formula	space group	case	theory	result
MoS3	-	sheet	PBEsol	conduction band minimum below the vacuum level 5.55 eV
Sr3Sn2O7	I4/mmm	-	r2SCAN	electron band mass 0.34 mₑ